compound  space group  case  functional  remark  result
cubic zinc-blende AlN with 25% of the cations substituted by Cr  -  zero pressure, one Al36Cr12N48 SQS  DFT-LDA  the same calculation in HSE06 missed its lab check; an electronic state is unsure; a structure has almost no gap, so the k-mesh may be too coarse  theoretical Eg (counting any defect levels) 0.00 eV
reaction SnCl4(g) → SnCl3(g) + Cl(g)  -  -  CCSD(T)//ωB97X-D3(BJ)  not checked against measurements  ΔE_diss(0 K) 3.59 eV
GaN(0001) with 75% of the surface Ga atoms terminated by OH and 25% by H2O  -  etch step *Ga + *OH + HCl(g) → *Ga-Cl + H2O(g) (HCl turning OH into H2O), 1.05 nm² slab cell  r²SCAN+rVV10  not checked against measurements; the polar slab has an unscreened field; the surface is metastable, as it has a lower form  most favorable ΔEr among the sites examined, with reactants and products both at infinite separation -0.61 eV
3C-SiC  F-43m  Hf on Si's site, neutral  HSE06 (partly with r²SCAN force constants) + T-matrix  not checked against measurements; from a small supercell, whose images affect the defect strongly  ν_res for phonon scattering 3.5 THz
KHg  P-1  r²SCAN geometry, a < b < c setting  r²SCAN with spin–orbit coupling + Boltzmann transport with a constant relaxation time  the same calculation in r2SCAN missed its lab check on Hall coefficients for a constant mean free path; a component's sign depends on the scattering that is assumed; so anisotropic that a polycrystal's value can lie far from the mean  ordinary Hall coefficient R0 in the weak-field limit at 295 K, averaged over directions (negative for electron-like carriers) -14.0 ×10⁻¹⁰ m³/C
InAl7N8  Cm  K-for-Al substitution (KAl), ordered alloy, Wyckoff position 2a, coordinated by 4 N at an average distance of 1.91 Å  hybrid DFT (HSE06)  a lower state may be missing  zero-phonon line energy E_ZPL for capture of an electron by the defect with charge -1 2.61 eV; lattice relaxation energy for electron capture by the -1 charge state 0.79 eV; mean phonon energy Eph for capture of an electron by the -1 charge state 68 meV; lower bound on the Huang–Rhys factor S for electron capture in charge state -1 11.6; classical electron capture barrier for charge state -1 1.05 eV; emission maximum assuming radiative electron capture by a center of charge -1 1.82 eV
amorphous Al2O3 with 7.2 OH per nm²  -  I atom (bonded to Ti; accepting an H bond from O; one of 3 alike) of intact adsorbed TiI4, coverage 0.90 per nm²  PBEsol ΔSCF on r²SCAN+rVV10 geometries  its lab check passed, but had no case like this; one small patch, and a learned potential made the glass; the surface is metastable, as it has a lower form; partly dissociated, with a bond stretched by over 18%; a bond of the surface opens  I 3d5/2 core ionization energy (relative to the vacuum level of the surface with no adsorbate, calibrated using one experimental peak) 623.93 eV
InGaZnO4 (R3m) with Sn on 6.25% of the Ga sites (7.7×10²⁰ cm⁻³)  -  crystal with Ga and Zn in separate layers, periodic array of neutral dopants, at the undoped r2SCAN lattice, no spin-orbit coupling  LAK on r²SCAN geometries  the same calculation in HSE06 missed its lab check  Fermi energy referenced to the VBM 2.843 eV; absorption-edge blueshift 0.873 eV; m*_opt (electrons) 0.393 m_e; unscreened Drude plasma energy 1.64 eV
wz-AlN with a cation-site Lu concentration of 8.33%  -  (0001) thin film, +3% epitaxial strain, one Al44Lu4N48 SQS supercell, lowest unconstrained path found for ferroelectric switching of 48 f.u.  DFT (PBEsol)  not checked against measurements  barrier height for polarization switching 63.5 meV per formula unit
N2 adsorbed on N/Ti-terminated TiN(100)  -  -  rev-vdW-DF2  this method missed its lab check  E_ads (negative if bound) -0.47 eV; ΔEf [NH3(g)/H2(g) reference] 1.22 eV
gaseous AlH3(PH3)  -  name: trihydrido(phosphine)aluminium  ωB97M-V without VV10//ωB97X-D3(BJ)  -  permanent dipole moment (PDM) 4.14 D
bare monoclinic WO3(001)  -  ordered monolayer of the sulfonic acid C10H5F17O3S (R-SO3H → RSO3* + H*, R = 1H,1H,2H,2H-perfluorodecyl, H* on a surface anion), 1.84 molecules per nm², 1 per cell  BEEF-vdW on rev-vdW-DF2 geometries  not checked against measurements; protons moved, so the layer isn't quite the equation's product  average reaction energy per adsorbate (uncoated surface and gas as reference, negative = favourable) -1.71 eV